Relaxed structures from a DFT study of interstitial H near the interface of SiO2 on Si(111)

They can include metastable forms and reference structures, such as a clean host or a free molecule. Learned potentials proposed many of the starting structures, and made any amorphous part.

A periodic cell (H7O85Si182, charge +1), relaxed in r2SCAN:
274
Lattice="11.5491 0 0 0 13.3358 0 -0.2515 0.7446 30.4363" pbc="T T T"
Si 9.539 3.621 0.548
Si 7.604 0.195 0.628
Si 11.433 0.28 0.672
Si 1.956 3.445 0.714
Si 0.028 6.894 0.718
Si 3.747 6.928 0.719
Si 1.85 10.271 0.7
Si 5.6 10.331 0.679
Si 9.584 10.258 0.652
Si 3.776 0.387 0.755
Si 5.673 3.597 0.795
Si 7.613 6.847 0.833
Si 7.591 9.165 1.336
Si 7.647 2.458 1.38
Si 11.462 2.506 1.426
Si 1.849 12.519 1.417
Si 1.898 5.711 1.477
Si 9.612 5.804 1.477
Si 3.751 9.149 1.51
Si 11.493 9.134 1.474
Si 5.671 12.523 1.497
Si 9.541 12.47 1.463
Si 5.657 5.814 1.569
Si 3.825 2.499 1.734
Si 7.616 9.156 3.738
Si 7.644 2.469 3.77
Si 11.472 2.491 3.803
Si 1.871 5.77 3.839
Si 9.584 5.801 3.829
Si 11.476 9.139 3.824
Si 1.846 12.496 3.793
Si 5.688 12.497 3.848
Si 9.545 12.478 3.816
Si 5.682 5.818 3.899
Si 3.772 9.148 3.854
Si 3.79 2.485 4.023
Si 9.557 1.368 4.602
Si 7.642 4.695 4.592
Si 11.491 4.693 4.643
Si 1.851 8.014 4.606
Si 9.536 8.041 4.589
Si 5.714 8.058 4.624
Si 3.761 11.382 4.625
Si 7.621 11.362 4.595
Si 11.479 11.372 4.599
Si 1.827 1.361 4.651
Si 5.746 1.366 4.667
Si 3.78 4.717 4.722
Si 1.835 1.358 7.009
Si 5.729 1.362 7.01
Si 9.555 1.368 6.964
Si 3.782 4.71 7.048
Si 7.641 4.705 6.954
Si 11.487 4.7 6.991
Si 1.855 8.026 6.96
Si 9.546 8.04 6.961
Si 5.714 8.052 6.98
Si 3.77 11.377 6.986
Si 7.631 11.361 6.958
Si 11.475 11.371 6.958
Si 1.842 10.25 7.75
Si 7.648 0.24 7.772
Si 11.46 0.245 7.787
Si 3.784 0.263 7.787
Si 1.852 3.586 7.794
Si 5.731 3.595 7.769
Si 9.556 3.592 7.754
Si 3.787 6.943 7.777
Si 7.63 6.927 7.771
Si 11.481 6.932 7.759
Si 5.706 10.273 7.772
Si 9.558 10.261 7.764
Si 1.855 3.591 10.14
Si 5.737 3.595 10.112
Si 9.557 3.598 10.103
Si -0.055 6.934 10.118
Si 3.787 6.933 10.123
Si 7.629 6.933 10.138
Si 1.835 10.245 10.104
Si 5.71 10.271 10.129
Si 9.56 10.267 10.132
Si 7.638 13.577 10.123
Si 11.456 13.581 10.146
Si 3.784 0.265 10.154
Si -0.083 2.481 10.901
Si 3.808 2.514 10.902
Si 7.655 2.464 10.897
Si 1.872 5.817 10.922
Si 5.701 5.807 10.921
Si 9.573 5.826 10.888
Si 3.774 9.16 10.884
Si 7.641 9.165 10.924
Si 1.846 12.461 10.894
Si 5.717 12.486 10.945
Si -0.08 9.143 10.95
Si 9.536 12.478 10.974
Si -0.079 2.485 13.245
Si 3.822 2.543 13.249
Si 7.669 2.461 13.245
Si 9.592 5.83 13.233
Si 3.766 9.16 13.221
Si 1.836 12.445 13.239
Si 1.885 5.817 13.284
Si 5.693 5.798 13.281
Si -0.094 9.133 13.327
Si 7.646 9.173 13.286
Si 5.717 12.488 13.312
Si 9.508 12.488 13.35
Si 1.894 1.373 13.864
Si 7.676 4.698 13.944
Si 5.726 1.406 14.043
Si -0.044 4.705 14.04
Si 5.701 8.051 13.955
Si 3.778 11.364 14.04
Si 9.578 1.389 14.146
Si 1.877 8.04 14.065
Si 9.52 8.011 14.135
Si -0.109 11.373 14.088
Si 3.78 4.73 14.206
Si 7.601 11.357 14.216
Si 1.927 1.349 16.147
Si 7.704 4.666 16.255
Si 5.686 8.056 16.267
Si 5.714 1.422 16.386
Si -0.012 4.724 16.387
Si 1.882 8.047 16.416
Si 3.75 11.354 16.384
Si 11.378 11.366 16.444
Si 9.598 1.418 16.542
Si 9.481 7.942 16.524
Si 7.562 11.342 16.644
Si 3.775 4.74 16.655
Si 1.782 10.289 17.119
Si 0.069 13.627 17.094
Si 3.802 13.593 17.058
Si 1.818 3.456 17.18
Si 5.819 3.655 17.177
Si 7.446 6.805 17.158
Si -0.031 6.94 17.19
Si 7.603 13.658 17.223
Si 9.629 3.696 17.269
Si 3.856 7.065 17.329
Si 9.508 10.149 17.328
Si 5.572 10.166 17.299
H 3.756 13.62 18.538
O 0.537 0.458 18.672
O 6.882 6.504 18.697
O 1.678 10.333 18.748
O 7.388 0.552 18.841
O 1.515 3 18.75
O 6.186 3.898 18.773
O 9.747 3.941 18.901
O 4.127 7.46 18.928
O 5.258 9.856 18.906
O 9.59 9.873 18.963
Si 0.213 6.847 19.521
Si 1.186 1.64 19.58
Si 6.577 5.207 19.661
H 1.276 5.873 19.86
Si 4.549 8.737 19.88
O 8.041 11.662 19.963
O 10.313 6.296 20.072
O 0.634 8.312 20.128
Si 9.551 4.859 20.239
Si 1.637 9.594 20.18
Si 8.02 13.263 20.181
O 2.53 1.095 20.284
Si 8.928 10.373 20.358
O 9.513 13.813 20.395
O 7.964 5.036 20.466
O 3.163 9.221 20.554
O 0.108 1.93 20.737
O 5.315 5.393 20.663
H 7.559 2.64 20.771
O 5.549 8.486 21.146
O 7.992 9.268 21.063
O 1.132 10.684 21.246
O 10.065 10.751 21.416
Si 10.625 0.92 21.473
O 4.779 1.349 21.535
O 7.161 13.552 21.486
O 10.147 4.189 21.558
Si 3.184 1.449 21.712
Si -0.116 11.317 22.034
O -0.149 12.929 21.962
Si 6.716 9.181 22.06
O 2.751 2.95 22.156
Si 5.197 5.514 22.275
Si 6.023 0.83 22.414
O 1.379 6.756 22.584
O 6.284 10.649 22.594
O 10.027 1.806 22.696
O 6.638 6.114 22.672
O 3.938 6.437 22.746
Si 10.455 3.369 22.902
O 2.653 13.761 22.859
O 5.142 4.096 23.049
H 0.57 7.113 22.958
O 0.456 3.445 23.253
O 6.631 1.983 23.354
O 5.511 12.995 23.384
Si 2.018 3.38 23.545
O 7.103 8.428 23.462
Si 2.559 6.323 23.611
O -0.016 10.847 23.563
Si 6.012 11.563 23.899
Si 7.018 6.909 24.01
Si 6.018 3.255 24.112
O 2.495 4.794 24.105
O 9.738 4.054 24.162
Si 2.27 0.69 24.42
O 8.412 6.344 24.64
O 2.357 2.279 24.679
O 0.743 13.596 24.674
O 7.241 4.051 24.775
O 4.811 11.008 24.822
O 2.285 10.855 24.947
O 7.324 11.733 24.851
H 9.85 13.067 24.862
O 5.782 6.625 25.045
O 2.373 7.157 24.997
Si 0.701 10.576 24.973
Si 8.643 4.779 25.067
O 5.047 2.825 25.332
O 0.555 9.014 25.305
O 3.293 13.221 25.377
Si 3.532 11.634 25.59
Si 11.096 13.057 25.623
Si 1.468 7.935 26.084
O 0.006 11.551 26.062
Si 7.537 11.972 26.439
O 9.06 4.667 26.628
Si 5.724 6.259 26.627
O 7.53 13.542 26.82
Si 5.09 3.235 26.894
O 8.938 11.288 26.886
O 10.922 13.98 26.929
O 5.794 4.693 27.007
O 0.353 7.116 26.958
O 7.031 7.02 27.156
O 2.473 8.595 27.177
O 3.746 11.414 27.185
O 4.355 6.784 27.276
O 6.364 11.262 27.268
O 3.627 3.3 27.556
O 5.912 2.117 27.713
O 8.48 2.413 27.826
O 10.927 3.165 27.797
O 10.634 9.364 27.793
Si 7.301 1.343 27.943
O 1.551 1.761 27.908
Si 9.41 3.718 27.889
Si -0.05 1.664 28.021
Si 3.759 8.078 28.012
O 4.904 9.211 28.038
Si 5.016 10.821 27.997
O 9.47 7.042 28.087
Si 10.911 7.775 28.063
Si 9.312 10.265 28.077
Si 7.971 7.618 28.285
O 8.071 9.231 28.256
Si 2.685 2.623 28.664
O 9.22 4.446 29.332
O 9.476 11.107 29.448
O 7.305 14.045 29.432
O 11.069 1.082 29.471
O 0.017 7.6 29.526
O 3.36 7.683 29.519
O 5.063 11.351 29.517
O 3.513 1.571 29.596
O 1.991 3.805 29.56
H 1.616 10.969 29.645
O 7.28 7.204 29.673
H 5.258 4.361 29.751

A periodic cell (H7O85Si182, net moment 1 μB), relaxed in r2SCAN:
274
Lattice="11.5491 0 0 0 13.3358 0 -0.2515 0.7446 30.4363" pbc="T T T"
Si 9.524 3.623 0.588
Si 7.594 0.194 0.66
Si 11.429 0.282 0.695
Si 0.012 6.904 0.733
Si 3.747 6.918 0.718
Si 1.833 10.278 0.71
Si 5.593 10.34 0.692
Si 9.572 10.263 0.668
Si 3.764 0.392 0.786
Si 1.932 3.456 0.75
Si 5.653 3.594 0.819
Si 7.59 6.85 0.811
Si 7.573 9.164 1.335
Si 7.625 2.458 1.4
Si 1.835 12.52 1.438
Si 11.44 2.505 1.451
Si 1.88 5.723 1.481
Si 9.584 5.815 1.474
Si 3.735 9.146 1.496
Si 11.474 9.14 1.487
Si 5.654 12.525 1.517
Si 9.529 12.473 1.478
Si 5.646 5.812 1.577
Si 3.797 2.501 1.758
Si 7.601 9.157 3.746
Si 7.628 2.471 3.792
Si 11.455 2.493 3.828
Si 1.859 5.778 3.848
Si 9.566 5.811 3.835
Si 3.758 9.149 3.85
Si 11.461 9.145 3.84
Si 1.834 12.5 3.815
Si 9.534 12.481 3.835
Si 5.673 5.822 3.912
Si 5.674 12.5 3.869
Si 3.775 2.489 4.049
Si 9.539 1.369 4.616
Si 7.628 4.698 4.6
Si 11.472 4.7 4.642
Si 1.836 8.018 4.609
Si 9.519 8.046 4.595
Si 5.696 8.06 4.627
Si 3.746 11.378 4.631
Si 7.606 11.361 4.601
Si 11.463 11.374 4.611
Si 1.81 1.363 4.665
Si 5.726 1.368 4.68
Si 3.764 4.723 4.727
Si 1.821 1.361 7.023
Si 5.716 1.363 7.024
Si 9.541 1.369 6.98
Si 7.63 4.708 6.964
Si 11.474 4.705 6.995
Si 1.843 8.029 6.966
Si 9.534 8.043 6.97
Si 5.7 8.055 6.988
Si 3.757 11.376 6.995
Si 7.619 11.36 6.967
Si 11.463 11.374 6.972
Si 3.769 4.716 7.056
Si 7.632 0.238 7.775
Si 11.445 0.246 7.794
Si 3.768 0.262 7.788
Si 1.837 3.59 7.792
Si 5.716 3.596 7.767
Si 9.544 3.594 7.755
Si 3.77 6.944 7.78
Si 7.615 6.928 7.77
Si 11.467 6.933 7.758
Si 1.827 10.249 7.753
Si 5.691 10.272 7.774
Si 9.544 10.262 7.768
Si 1.849 3.592 10.142
Si 5.731 3.594 10.112
Si 9.553 3.598 10.107
Si -0.061 6.933 10.121
Si 3.775 6.93 10.129
Si 7.623 6.931 10.139
Si 1.829 10.242 10.108
Si 5.702 10.269 10.134
Si 9.555 10.266 10.137
Si 7.63 13.572 10.128
Si 3.775 0.262 10.156
Si 11.449 13.58 10.154
Si -0.088 2.481 10.897
Si 3.8 2.511 10.89
Si 7.648 2.46 10.885
Si 1.858 5.812 10.924
Si 5.691 5.805 10.906
Si 9.565 5.825 10.883
Si -0.087 9.138 10.944
Si 3.764 9.154 10.883
Si 7.633 9.162 10.915
Si 1.838 12.457 10.887
Si 5.705 12.481 10.937
Si 9.528 12.475 10.969
Si -0.077 2.484 13.244
Si 3.821 2.536 13.239
Si 7.668 2.453 13.234
Si 9.586 5.827 13.232
Si 3.761 9.152 13.224
Si 1.835 12.44 13.234
Si 1.874 5.808 13.294
Si 5.687 5.795 13.266
Si -0.093 9.129 13.323
Si 7.644 9.167 13.278
Si 5.707 12.482 13.305
Si 9.509 12.485 13.348
Si 1.893 1.365 13.847
Si 7.663 4.69 13.913
Si 5.699 8.043 13.935
Si 5.723 1.399 14.022
Si -0.061 4.695 14.047
Si 3.77 11.352 14.031
Si 9.579 1.388 14.128
Si 1.868 8.029 14.061
Si 9.518 8.008 14.121
Si -0.11 11.367 14.07
Si 3.779 4.719 14.185
Si 7.594 11.352 14.185
Si 1.939 1.346 16.132
Si 7.69 4.668 16.225
Si 5.689 8.049 16.25
Si 5.728 1.404 16.368
Si -0.031 4.705 16.409
Si 1.886 8.036 16.421
Si 3.748 11.342 16.381
Si 11.393 11.366 16.429
Si 9.61 1.415 16.53
Si 9.488 7.956 16.517
Si 3.787 4.724 16.636
Si 7.558 11.329 16.608
Si 3.809 13.583 17.042
Si 7.459 6.808 17.114
Si 1.779 10.274 17.117
Si 0.076 13.626 17.073
Si 1.822 3.454 17.155
Si 5.822 3.631 17.156
Si -0.042 6.927 17.187
Si 7.62 13.638 17.176
Si 9.578 3.693 17.263
Si 3.861 7.039 17.297
Si 5.571 10.154 17.277
Si 9.507 10.174 17.294
H 3.773 13.612 18.523
O 1.538 3.009 18.747
O 6.941 6.485 18.7
O 0.551 13.79 18.664
O 7.437 0.524 18.811
O 6.217 3.871 18.787
O 1.675 10.302 18.76
O 9.541 3.969 18.931
O 4.168 7.405 18.918
O 5.276 9.83 18.905
O 9.583 9.968 18.953
Si 1.21 1.64 19.544
Si 0.186 6.82 19.511
Si 6.542 5.212 19.609
Si 4.566 8.697 19.843
H 1.215 5.822 19.889
O 10.283 6.277 20.13
O 7.984 11.672 20.133
O 0.632 8.268 20.151
Si 1.653 9.542 20.171
Si 8.053 13.281 20.165
O 2.549 1.098 20.273
Si 9.495 4.867 20.269
Si 8.939 10.39 20.364
O 9.573 13.776 20.352
O 3.181 9.156 20.544
O 7.871 5.105 20.623
O 0.14 1.934 20.723
O 5.302 5.379 20.672
O 8.028 9.229 21.033
O 5.577 8.424 21.124
O 1.166 10.604 21.281
Si 10.686 0.877 21.427
O 10.087 10.724 21.431
O 7.245 13.833 21.422
O 4.792 1.407 21.534
O 9.991 4.139 21.603
Si 3.191 1.473 21.691
H 7.384 5.657 21.864
O -0.075 12.894 21.909
Si 6.748 9.133 22.01
Si -0.081 11.283 22.026
O 2.762 2.981 22.129
Si 5.125 5.446 22.267
Si 6.038 0.852 22.384
O 6.72 5.967 22.63
O 1.44 6.835 22.583
O 6.326 10.553 22.637
O 10.078 1.732 22.673
O 4.001 6.457 22.805
Si 10.446 3.3 22.898
H 0.738 7.413 22.89
O 2.671 13.796 22.85
O 5.143 4.069 23.074
O 0.449 3.503 23.172
O 5.56 12.921 23.229
O 6.582 1.949 23.429
O 7.178 8.298 23.368
Si 2.003 3.405 23.504
Si 2.571 6.364 23.637
O -0.007 10.861 23.571
Si 6.04 11.543 23.882
Si 7.124 6.845 24.021
O 2.488 4.82 24.057
Si 5.992 3.227 24.179
O 9.739 3.885 24.217
Si 2.275 0.716 24.409
O 2.325 2.313 24.648
O 8.514 6.242 24.568
O 0.758 13.599 24.668
O 7.237 4.039 24.777
O 4.819 11.041 24.802
O 7.332 11.766 24.843
O 2.3 10.899 24.942
H 9.867 13.081 24.867
O 5.861 6.531 24.976
O 2.392 7.169 25.026
Si 0.72 10.6 24.978
Si 8.678 4.681 25.099
O 0.591 9.032 25.292
O 5.006 2.865 25.391
O 3.325 13.263 25.351
Si 3.55 11.672 25.587
Si 11.11 13.072 25.634
Si 1.473 7.955 26.11
O 0.021 11.565 26.069
Si 7.538 11.993 26.444
Si 5.757 6.272 26.605
O 9.058 4.649 26.654
O 7.505 13.562 26.823
O 10.943 0.667 26.928
O 8.943 11.316 26.884
Si 5.083 3.267 26.963
O 5.814 4.721 27.027
O 0.344 7.138 26.956
O 7.063 7.068 27.078
O 4.383 6.848 27.173
O 2.477 8.611 27.196
O 6.36 11.264 27.242
O 3.761 11.449 27.174
O 3.627 3.349 27.615
O 5.92 2.142 27.739
O 8.487 2.403 27.832
O 10.931 3.171 27.812
O 10.628 9.381 27.774
O 1.566 1.787 27.898
Si 9.414 3.706 27.937
Si 7.299 1.344 27.977
Si -0.033 1.673 28.044
Si 3.779 8.089 28.012
O 4.904 9.238 28.033
Si 5.021 10.848 28.008
O 9.463 7.059 28.069
Si 10.903 7.795 28.075
Si 9.312 10.289 28.082
O 8.067 9.252 28.224
Si 7.966 7.643 28.27
Si 2.675 2.642 28.709
O 9.205 4.448 29.354
O 7.299 14.038 29.45
O 11.087 1.081 29.479
O 0.005 7.622 29.529
O 3.414 7.625 29.497
O 9.467 11.117 29.451
O 5.076 11.381 29.515
O 3.503 1.577 29.614
O 1.955 3.811 29.584
O 7.241 7.221 29.63
H 1.587 10.986 29.652
H 5.236 4.357 29.773

A periodic cell (H7O85Si182, charge +1), relaxed in r2SCAN:
274
Lattice="11.5491 0 0 0 13.3358 0 -0.2515 0.7446 30.4363" pbc="T T T"
Si 7.602 0.186 0.641
Si 9.533 3.615 0.572
Si 11.435 0.273 0.68
Si 1.943 3.445 0.733
Si 0.021 6.893 0.719
Si 3.753 6.913 0.71
Si 1.844 10.267 0.698
Si 5.6 10.33 0.677
Si 9.58 10.254 0.653
Si 3.772 0.381 0.768
Si 5.663 3.587 0.803
Si 7.601 6.841 0.808
Si 7.582 9.156 1.322
Si 7.634 2.449 1.383
Si 11.45 2.496 1.435
Si 1.843 12.51 1.42
Si 1.888 5.712 1.468
Si 9.595 5.805 1.466
Si 3.744 9.139 1.489
Si 11.483 9.13 1.47
Si 5.663 12.516 1.499
Si 9.536 12.463 1.462
Si 5.653 5.804 1.564
Si 3.808 2.491 1.74
Si 7.609 9.149 3.731
Si 7.636 2.462 3.775
Si 11.464 2.485 3.811
Si 1.866 5.768 3.833
Si 9.575 5.8 3.823
Si 3.766 9.141 3.839
Si 11.469 9.136 3.823
Si 1.841 12.491 3.797
Si 9.541 12.472 3.818
Si 5.679 5.813 3.897
Si 5.683 12.491 3.851
Si 3.784 2.48 4.03
Si 1.817 1.355 4.649
Si 9.546 1.36 4.6
Si 7.633 4.689 4.585
Si 11.479 4.69 4.63
Si 1.842 8.009 4.595
Si 9.526 8.037 4.58
Si 5.703 8.051 4.613
Si 3.752 11.372 4.616
Si 7.612 11.353 4.586
Si 11.47 11.366 4.595
Si 5.734 1.359 4.665
Si 3.77 4.713 4.713
Si 7.634 4.699 6.948
Si 1.827 1.353 7.007
Si 5.721 1.355 7.009
Si 9.546 1.361 6.963
Si 3.774 4.707 7.041
Si 11.479 4.697 6.981
Si 1.847 8.022 6.951
Si 5.705 8.046 6.973
Si 9.539 8.035 6.955
Si 3.763 11.369 6.979
Si 7.624 11.353 6.952
Si 11.467 11.366 6.956
Si 9.546 3.586 7.742
Si 11.47 6.926 7.746
Si 1.831 10.243 7.74
Si 7.636 0.231 7.762
Si 11.449 0.24 7.78
Si 3.772 0.255 7.776
Si 1.84 3.582 7.781
Si 5.718 3.588 7.755
Si 3.772 6.937 7.767
Si 7.619 6.921 7.758
Si 5.695 10.264 7.761
Si 9.547 10.254 7.756
Si 3.775 0.256 10.144
Si 1.846 3.586 10.13
Si 5.727 3.588 10.1
Si 9.55 3.592 10.093
Si -0.064 6.928 10.109
Si 3.772 6.927 10.116
Si 7.621 6.926 10.126
Si 1.828 10.238 10.096
Si 5.7 10.262 10.121
Si 9.554 10.26 10.125
Si 7.63 13.567 10.115
Si 11.449 13.576 10.141
Si 3.796 2.506 10.884
Si 7.643 2.455 10.877
Si 11.456 2.476 10.888
Si 1.855 5.808 10.917
Si 5.686 5.801 10.898
Si 9.561 5.819 10.874
Si -0.089 9.134 10.937
Si 3.76 9.151 10.874
Si 7.63 9.157 10.907
Si 1.835 12.453 10.88
Si 5.703 12.476 10.929
Si 9.525 12.471 10.96
Si 7.66 2.449 13.226
Si -0.085 2.479 13.235
Si 3.814 2.531 13.233
Si 9.58 5.824 13.222
Si 3.757 9.15 13.216
Si 1.83 12.438 13.228
Si 1.868 5.806 13.286
Si 5.678 5.793 13.257
Si -0.096 9.128 13.316
Si 7.638 9.164 13.271
Si 5.704 12.477 13.297
Si 9.504 12.48 13.338
Si 1.883 1.363 13.848
Si 7.654 4.688 13.904
Si 5.692 8.04 13.934
Si 5.714 1.394 14.019
Si -0.07 4.693 14.042
Si 3.764 11.352 14.029
Si 9.568 1.383 14.122
Si 1.864 8.028 14.06
Si 9.512 8.007 14.113
Si 11.431 11.365 14.07
Si 3.767 4.717 14.18
Si 7.588 11.349 14.187
Si 1.925 1.342 16.133
Si 7.675 4.665 16.215
Si 5.681 8.049 16.25
Si 5.715 1.395 16.365
Si -0.039 4.706 16.403
Si 1.88 8.038 16.42
Si 3.74 11.342 16.379
Si 11.38 11.362 16.429
Si 9.596 1.405 16.522
Si 9.483 7.956 16.507
Si 3.77 4.724 16.634
Si 7.551 11.327 16.612
Si 3.793 13.581 17.044
Si 5.804 3.624 17.139
Si 7.456 6.807 17.105
Si 1.77 10.278 17.118
Si 0.063 13.622 17.076
Si 1.806 3.448 17.16
Si 9.565 3.684 17.237
Si -0.048 6.928 17.18
Si 7.606 13.635 17.184
Si 3.855 7.042 17.303
Si 5.561 10.156 17.279
Si 9.497 10.165 17.304
H 3.756 13.615 18.524
O 1.511 3.006 18.745
O 6.955 6.475 18.698
O 0.535 13.789 18.661
O 7.427 0.529 18.813
O 6.199 3.871 18.771
O 1.664 10.315 18.756
O 9.517 3.96 18.911
O 4.175 7.406 18.916
O 5.264 9.833 18.897
O 9.572 9.93 18.952
Si 0.206 6.831 19.501
Si 1.192 1.635 19.552
Si 6.473 5.222 19.584
H 1.243 5.838 19.867
Si 4.563 8.703 19.851
O 10.304 6.259 20.111
O 0.625 8.281 20.134
O 7.99 11.659 20.085
Si 9.561 4.838 20.248
Si 1.645 9.557 20.172
Si 8.041 13.267 20.165
O 2.532 1.092 20.268
Si 8.93 10.376 20.365
O 9.553 13.781 20.359
O 3.171 9.16 20.531
O 7.877 5.073 20.597
O 0.115 1.934 20.719
O 5.294 5.383 20.674
O 8.019 9.226 21.044
O 5.572 8.437 21.121
O 1.158 10.618 21.276
Si 10.666 0.878 21.437
O 10.083 10.728 21.418
O 7.221 13.781 21.424
O 4.781 1.383 21.519
H 7.621 5.44 21.523
O 9.983 4.127 21.599
Si 3.183 1.461 21.69
O -0.09 12.897 21.912
Si 6.738 9.136 22.03
Si -0.091 11.286 22.03
O 2.754 2.968 22.12
Si 5.175 5.489 22.294
Si 6.025 0.846 22.386
O 6.716 5.997 22.623
O 1.429 6.839 22.579
O 6.315 10.579 22.614
O 10.063 1.737 22.682
O 3.991 6.467 22.787
O 2.66 13.783 22.845
Si 10.445 3.3 22.916
H 0.709 7.37 22.926
O 5.135 4.082 23.065
O 0.45 3.497 23.162
O 5.547 12.938 23.264
O 6.587 1.969 23.389
O 7.145 8.327 23.398
Si 2.007 3.402 23.498
Si 2.575 6.362 23.622
O -0.017 10.854 23.569
Si 6.033 11.543 23.882
O 2.486 4.818 24.047
Si 7.086 6.835 23.991
Si 5.991 3.238 24.158
O 9.738 3.92 24.21
Si 2.267 0.708 24.406
O 2.321 2.307 24.641
O 8.484 6.261 24.579
O 0.747 13.598 24.662
O 7.239 4.03 24.776
O 4.814 11.032 24.799
O 7.332 11.752 24.837
O 2.295 10.889 24.934
H 9.86 13.066 24.861
O 5.84 6.538 24.989
O 2.39 7.162 25.016
Si 0.715 10.59 24.976
Si 8.663 4.707 25.093
O 0.585 9.022 25.289
O 3.312 13.253 25.35
O 5.012 2.848 25.37
Si 3.544 11.663 25.581
Si 11.103 13.063 25.628
Si 1.473 7.945 26.101
O 0.02 11.559 26.066
Si 7.541 11.982 26.435
O 9.059 4.651 26.648
Si 5.75 6.26 26.604
O 7.519 13.551 26.813
O 10.932 0.659 26.922
Si 5.086 3.252 26.941
O 0.347 7.125 26.949
O 8.943 11.301 26.876
O 5.811 4.705 27.02
O 7.054 7.048 27.094
O 4.376 6.824 27.195
O 2.475 8.602 27.189
O 6.362 11.261 27.241
O 3.757 11.439 27.169
O 3.628 3.329 27.594
O 5.918 2.125 27.724
O 8.486 2.402 27.829
O 10.931 3.164 27.805
O 10.632 9.369 27.772
O 1.562 1.771 27.891
Si 9.414 3.704 27.921
Si 7.302 1.337 27.959
Si -0.037 1.665 28.031
Si 3.776 8.08 28.004
O 4.904 9.228 28.026
Si 5.021 10.837 27.995
O 9.466 7.047 28.07
Si 10.906 7.782 28.064
Si 9.314 10.275 28.072
O 8.069 9.24 28.23
Si 7.968 7.629 28.266
Si 2.678 2.627 28.689
O 9.213 4.442 29.346
O 9.474 11.109 29.441
O 7.304 14.03 29.436
O 11.086 1.074 29.47
O 0.012 7.608 29.52
O 3.405 7.635 29.497
O 5.074 11.368 29.507
O 3.507 1.565 29.601
O 1.965 3.798 29.572
O 7.254 7.208 29.636
H 1.602 10.972 29.641
H 5.248 4.351 29.757
